Simulation summary

K3In(IO3)6 (P-1) by r²SCAN → average Bader volume of K 19.5 Å³, average Bader volume of In 11.8 Å³, average Bader volume of I 16.4 Å³, average Bader volume of O 16.5 Å³
hexagonal LaHg₂ (P6/mmm) by r²SCAN → average Bader volume of La 23.7 Å³, average Bader volume of Hg 28.0 Å³
Ag2HgSiTeS3 (Cm) by r2SCAN+rVV10 → average Bader volume of Ag 21.4 Å³, average Bader volume of Hg 25.7 Å³, average Bader volume of Si 8.0 Å³, average Bader volume of Te 35.1 Å³, average Bader volume of S 26.1 Å³
Fr2CdBr2Cl2 (I4/mmm) by r2SCAN+rVV10 → average Bader volume of Fr 42.6 Å³, average Bader volume of Cd 16.2 Å³, average Bader volume of Br 42.4 Å³, average Bader volume of Cl 29.1 Å³
orthorhombic Sc₂Mg₅Al (Amm2) by r²SCAN → average Bader volume of Sc 16.5 Å³, average Bader volume of Mg 17.8 Å³, average Bader volume of Al 45.5 Å³
monoclinic RhBiP (P2₁/c) by r²SCAN → average Bader volume of Rh 17.1 Å³, average Bader volume of Bi 24.1 Å³, average Bader volume of P 18.0 Å³
monoclinic Y₄ZnPSe₂ (P2/m) by r²SCAN → average Bader volume of Y 16.2 Å³, average Bader volume of Zn 31.5 Å³, average Bader volume of P 31.4 Å³, average Bader volume of Se 32.0 Å³
orthorhombic RuTa₃Se₈ (Imm2) by r2SCAN+rVV10 → average Bader volume of Ru 15.4 Å³, average Bader volume of Ta 13.7 Å³, average Bader volume of Se 25.4 Å³